Simulation summary

At the r²SCAN level, Nb$_8$Co$_4$SnSb$_3$ [Cm] (-3.6% biaxial strain in the (100) plane, other dimensions held) shows an average nearest-neighbor distance of 2.493 Å, a shortest center-to-vertex distance in the Sb coordination polyhedron of 2.509 Å and a distance from antimony to the furthest atom in its first coordination sphere of 2.893 Å.